intermediate of the gas-phase oxidative addition MoHCp(CO)2 + CH4 → MoH2(CH3)Cp(CO)2, singlet, with both the old and the new bonds, off the path; r²SCAN-D4//ωB97X-D3(BJ) (remark: not checked against measurements); enthalpy change from the free reactants at 298 K: -43.6 kJ mol⁻¹
cubic yttria, point defect Se_{O}; r²SCAN with HSE06 band edges (remark: an unsure finite-size correction; the carriers may be the host's own; a charge may not be stable; the host's gap may be too narrow); charge-state transition level (+4/+6) referenced to the VBM: 0.51 eV